tetragonal SnRhNiMn [I-4m2], Mössbauer signal from 119Sn nuclei / r²SCAN / isomer shift against CaSnO3 or SnO2 (Sn): 1.28 mm/s / quadrupole splitting (Sn): 0.02 mm/s / field gradient Vzz (Sn): -0.23 ×10²¹ V/m² / field gradient's asymmetry (Sn): 0.00
lead-tin yellow type I (SnPb₂O₄) [P4₂/mbc], Mössbauer signal from 119Sn nuclei / r²SCAN / isomer shift against CaSnO3 or SnO2 (Sn): 0.22 mm/s / quadrupole splitting (Sn): -0.60 mm/s / field gradient Vzz (Sn): 7.14 ×10²¹ V/m² / field gradient's asymmetry (Sn): 0.35
tetragonal SnIn₄Ag₁₅ [P4/mmm], Mössbauer signal from 119Sn nuclei / r²SCAN / isomer shift against CaSnO3 or SnO2 (Sn): 2.11 mm/s
MgAgAs-type SnAuHo, Mössbauer signal from 119Sn nuclei / r²SCAN / isomer shift against CaSnO3 or SnO2 (Sn): 1.72 mm/s / quadrupole splitting (Sn): 0.00 mm/s
Ti4Ir7Sn6 [Im-3m], 119Sn Mössbauer spectrum / r²SCAN / isomer shift against CaSnO3 or SnO2 (Sn): 1.39 mm/s / quadrupole splitting (Sn): 0.19 mm/s / field gradient Vzz (Sn): -2.27 ×10²¹ V/m² / field gradient's asymmetry (Sn): 0.32
tetragonal SnSrGeBr₆ [P4₂nm], Mössbauer signal from 119Sn nuclei / r²SCAN+rVV10 / isomer shift against CaSnO3 or SnO2 (Sn): 4.21 mm/s / quadrupole splitting (Sn): 0.17 mm/s / field gradient Vzz (Sn): -2.06 ×10²¹ V/m² / field gradient's asymmetry (Sn): 0.11
Ag3Sn [Imm2], 119Sn Mössbauer spectrum / r²SCAN / isomer shift against CaSnO3 or SnO2 (Sn): 2.20 mm/s / quadrupole splitting (Sn): -0.58 mm/s / field gradient Vzz (Sn): 6.11 ×10²¹ V/m² / field gradient's asymmetry (Sn): 0.94
monoclinic SnRbCsS₃ [C2/m], Mössbauer signal from 119Sn nuclei / r²SCAN+rVV10 / isomer shift against CaSnO3 or SnO2 (Sn): 1.29 mm/s / quadrupole splitting (Sn): 1.37 mm/s / field gradient Vzz (Sn): -14.6 ×10²¹ V/m² / field gradient's asymmetry (Sn): 0.90
orthorhombic SnPt₃Rh₂ [Fddd], Mössbauer signal from 119Sn nuclei / r²SCAN / isomer shift against CaSnO3 or SnO2 (Sn): 1.22 mm/s / quadrupole splitting (Sn): -0.38 mm/s / field gradient Vzz (Sn): 4.60 ×10²¹ V/m² / field gradient's asymmetry (Sn): 0.01
BaZn3Sn4O12 [Im-3], 119Sn Mössbauer spectrum / r²SCAN / isomer shift against CaSnO3 or SnO2 (Sn): 0.11 mm/s / quadrupole splitting (Sn): -0.04 mm/s / field gradient Vzz (Sn): 0.44 ×10²¹ V/m² / field gradient's asymmetry (Sn): 0.00
orthorhombic SnPtPdRh [Pmmm], Mössbauer signal from 119Sn nuclei / r²SCAN / isomer shift against CaSnO3 or SnO2 (Sn): 1.51 mm/s / quadrupole splitting (Sn): -0.31 mm/s / field gradient Vzz (Sn): 3.76 ×10²¹ V/m² / field gradient's asymmetry (Sn): 0.13
hexagonal SnAlV₄C₂ [P-6m2], Mössbauer signal from 119Sn nuclei / r²SCAN / isomer shift against CaSnO3 or SnO2 (Sn): 1.87 mm/s / quadrupole splitting (Sn): 2.15 mm/s / field gradient Vzz (Sn): -26.0 ×10²¹ V/m² / field gradient's asymmetry (Sn): 0.00
monoclinic SnHgTl₂Cl₄ [C2/m], Mössbauer signal from 119Sn nuclei / r²SCAN+rVV10 / isomer shift against CaSnO3 or SnO2 (Sn): 4.35 mm/s / quadrupole splitting (Sn): -0.35 mm/s / field gradient Vzz (Sn): 3.73 ×10²¹ V/m² / field gradient's asymmetry (Sn): 0.89
orthorhombic SnHf₂F₁₁ [Ibam], Mössbauer signal from 119Sn nuclei / r²SCAN / isomer shift against CaSnO3 or SnO2 (Sn): 2.31 mm/s / quadrupole splitting (Sn): -0.31 mm/s / field gradient Vzz (Sn): 3.72 ×10²¹ V/m² / field gradient's asymmetry (Sn): 0.16
cubic SnMnRb₂Br₆ [Fm-3m], Mössbauer signal from 119Sn nuclei / r²SCAN+rVV10 / isomer shift against CaSnO3 or SnO2 (Sn): 4.16 mm/s / quadrupole splitting (Sn): 0.03 mm/s / field gradient Vzz (Sn): -0.35 ×10²¹ V/m² / field gradient's asymmetry (Sn): 0.00
BaMgAu2Sn [I-4m2], 119Sn Mössbauer spectrum / r²SCAN / isomer shift against CaSnO3 or SnO2 (Sn): 1.87 mm/s / quadrupole splitting (Sn): 0.15 mm/s / field gradient Vzz (Sn): -1.80 ×10²¹ V/m² / field gradient's asymmetry (Sn): 0.00
tetragonal SnAl₃Cu₄La₂ [P-4m2], Mössbauer signal from 119Sn nuclei / r²SCAN / isomer shift against CaSnO3 or SnO2 (Sn): 1.66 mm/s / quadrupole splitting (Sn): 1.00 mm/s / field gradient Vzz (Sn): -12.1 ×10²¹ V/m² / field gradient's asymmetry (Sn): 0.00
hexagonal SnRhCe [P-62m], Mössbauer signal from 119Sn nuclei / r²SCAN / isomer shift against CaSnO3 or SnO2 (Sn): 1.76 mm/s
monoclinic Sn₂Pd₂Mg₃ [C2/m], Mössbauer signal from 119Sn nuclei / r²SCAN / isomer shift against CaSnO3 or SnO2 (Sn): 1.85 mm/s / quadrupole splitting (Sn): -1.90 mm/s / field gradient Vzz (Sn): 22.8 ×10²¹ V/m² / field gradient's asymmetry (Sn): 0.18
cubic SnCdLi₂ [Fm-3m], Mössbauer signal from 119Sn nuclei / r²SCAN / isomer shift against CaSnO3 or SnO2 (Sn): 2.15 mm/s / quadrupole splitting (Sn): 0.00 mm/s
tetragonal SnMgSc [P4/nmm], Mössbauer signal from 119Sn nuclei / r²SCAN / isomer shift against CaSnO3 or SnO2 (Sn): 1.84 mm/s / quadrupole splitting (Sn): -0.78 mm/s / field gradient Vzz (Sn): 9.40 ×10²¹ V/m² / field gradient's asymmetry (Sn): 0.00
monoclinic SnSi₇N₁₀ [Pc], Mössbauer signal from 119Sn nuclei / r²SCAN / isomer shift against CaSnO3 or SnO2 (Sn): 3.68 mm/s / quadrupole splitting (Sn): 2.40 mm/s / field gradient Vzz (Sn): -28.4 ×10²¹ V/m² / field gradient's asymmetry (Sn): 0.33
C18H26N2Se2Sn [C2], 119Sn Mössbauer spectrum / r²SCAN+rVV10 / isomer shift against CaSnO3 or SnO2 (Sn): 1.88 mm/s / quadrupole splitting (Sn): 2.87 mm/s / field gradient Vzz (Sn): -33.6 ×10²¹ V/m² / field gradient's asymmetry (Sn): 0.44
monoclinic Sn₂SbSe₆ [C2/m], Mössbauer signal from 119Sn nuclei / r²SCAN+rVV10 / isomer shift against CaSnO3 or SnO2 (Sn): 1.43 mm/s / quadrupole splitting (Sn): -0.08 mm/s / field gradient Vzz (Sn): 0.93 ×10²¹ V/m² / field gradient's asymmetry (Sn): 0.14